- TiSi2 (Fddd), yttrium diffusion via vacancies, at a Ti lattice site with a paired Ti vacancy, cell axes ordered a < b < c, rich limits bounded by the pure elements or by spontaneously forming vacancies, no competing compounds included: RPBE on r2SCAN geometries (remark: the same calculation in r2SCAN missed its lab check; an upper bound; diffusion in real samples may be far faster) activation energy of diffusion with equilibrium vacancies (Ti-rich) 7.13 eV, activation energy of diffusion with equilibrium vacancies (Si-rich) 5.59 eV